According to DFT-r2SCAN, Lu15AgTi16O56 (C2/m, No. 12) has a theoretical density of 7.26 g/cm³, a decomposition energy (negative if stable) of 31 meV per atom and a cohesion energy of 6.91 eV atom⁻¹. Experiment gives Ag2CdGeS4 (orthorhombic) a density of 4.827 g/cm³ (calculated from X-ray cell). According to r2SCAN+rVV10, Ag2CdGeS4 (I-4) has a theoretical density of 4.84 g/cm³, a decomposition energy (negative if stable) of 5 meV per atom and a cohesion energy of 3.43 eV atom⁻¹. At the DFT-r2SCAN level, MgAl28O42 (P3, No. 143) shows a theoretical density of 3.85 g/cm³, a decomposition energy (negative if stable) of 76 meV per atom and a cohesion energy of 6.32 eV atom⁻¹. At the DFT-r2SCAN level, Ta3AlSi5 (C2) shows a theoretical density of 8.91 g/cm³, a decomposition energy (negative if stable) of 10 meV per atom, a cohesion energy of 6.09 eV atom⁻¹ and a total DOS at the Fermi energy of 0.19 per eV per atom.